DFT results

According to MS-B86bl, ordered ZnSn₀.₅Si₀.₅Sb₂ (#82) has a ΔHf of 0.02 eV atom⁻¹.

At the PBEsol level, LaRhNi (#74) shows an atomic volume of 16.9 Å3/atom.

At the rVV10 level, Ta5Pb (Cmmm) shows an atomic volume of 19.5 Å3/atom.

According to PBEsol, CaTi2Cu3 (P4/mmm) has a D_calc of 5.636 g/cc, a ⟨dNN⟩ of 2.668 Å, an a of 3.167 Å, a c-axis length of 9.589 Å and an avg. 1NN shell distance (Cu site) of 2.729 Å.

According to PBEsol, InB₄N₅ (#44) has an atomic volume of 7.3 Å3/atom.

At the GW (G0W0 from r²SCAN) level, CdMgSSe (Pmm2) shows a calculated minimum direct band gap of 3.045 eV.

At the PBEsol level, CaSe₂ (#140) shows an atomic volume of 23.6 Å3/atom.

At the SOGGA level, AlInGa₄P₄Sb₂ (#1) shows an atomic volume of 23.3 Å3/atom.

At the rVV10 level, ZrPt2S2Se4 (C2/m) shows an atomic volume of 22.6 Å3/atom.

At the r2SCAN level, ordered BaPdTe₀.₇₅Se₀.₂₅ (#44) shows an a of 4.679 Å, a lattice parameter b of 18.02 Å, a c-axis length of 8.109 Å, a D_calc of 6.978 g/cc, a ⟨dNN⟩ of 2.932 Å and a shortest Te nearest-neighbour distance of 2.703 Å.

According to DD-r²SCANH, ordered Mg₀.₂₅Cd₀.₅Hg₀.₂₅Se (#121) (under biaxial strain of +1.2% in the (001) plane) has a calculated minimum direct band gap of 1.830 eV.

At the r2SCAN level, HfTaNbMo₃ (#35) shows an atomic volume of 17.1 Å3/atom.

According to PBEsol, AgAu₂TlTiS₄ (#111) has a harmonic average of the effective mass of holes over crystal directions of 0.463 m_0, a Hill shear modulus of 9.02 GPa, a VRH-averaged elastic modulus E of 25.55 GPa, a maximum zone-centre vibrational frequency of the computational cell of 394.5 cm^-1, an isotropic Poisson ratio (VRH) of 0.417 and an isotropic aggregate VP of 3.062 km/s.

According to LDA, ordered KCuSe₀.₇₅S₀.₂₅ (#44) (remark: doubtful: it includes the strain energy of another functional's geometry) has a mixing enthalpy with respect to P63/mmc KCuSe and P63/mmc KCuS of 4.511 meV atom⁻¹.

According to HSE06, Na₂AuCl (#225) has a calculated minimum direct band gap of 2.139 eV.

According to r2SCAN, HP-Bi₂O₃ (remark: without LO-TO splitting) has a top zone-centre optical mode of 566 cm^-1.

At the PET-OMat-S+D3(BJ) (machine-learned potential) level, PbBe₇S₅Se₃ (#156) (remark: without LO-TO splitting) shows a top zone-centre optical mode of 651 cm^-1.

According to LDA, K₂CdBr₂Cl₂ (#12) (-2.25% biaxial strain parallel to (001), zero out-of-plane strain) has a lowest zone-center optical phonon frequency (negative if imaginary) of 63.10 cm^-1.

According to LDA, ordered Na₀.₅K₀.₅TlBr₂ (#65) (remark: doubtful) has a harmonic average of the effective mass of holes over crystal directions of 0.273 m_0.

According to r2SCAN, Rh₂Cu₃ (#139) has an a of 2.647 Å, a c-axis length of 17.95 Å, a D_calc of 10.47 g/cc, a ⟨dNN⟩ of 2.571 Å, a shortest Cu nearest-neighbour distance of 2.505 Å and a d_max from Cu to its first coordination shell of 2.647 Å.

According to HSE06+D3(BJ), NbS2 (R-3m) (at 1.5 GPa) has a calculated energy band gap of 0.00 eV. Experimentally, NbS2 (phase not stated) at ambient pressure has a band gap of 0 eV (a metal, no gap).

At the HSEsol level, Ca₃RhC₄ (#12) shows a DOS near EF (about ±0.2 eV) of 0.153 states/eV per atom.

According to HSE06+D3(BJ), 1T-SnSe₂ (+2% [0001] uniaxial strain, lateral dimensions fixed) has a calculated minimum direct band gap of 1.869 eV. In the lab, unstrained SnSe2 (CdI2 type, P-3m1) shows a smallest direct gap of 1.97 eV (single crystal, 77 K, allowed direct transitions, optical absorption edge).

According to HSE06, ordered CaMgSi₀.₅Ge₀.₅ (#26) (remark: doubtful: the gap is so narrow that the bands may be inverted) has an effective mass of electrons of 0.45 m_0.